{"formula": "iPrOH adsorbed on bare CoSi2(111), ending in a Si-Co-Si trilayer", "case": "non-dissociative adsorption, θ = 0.91 nm⁻²", "xc": "vdW-DF2", "length of the shortest adsorbate-to-surface O-Si bond [Å]": 2.04}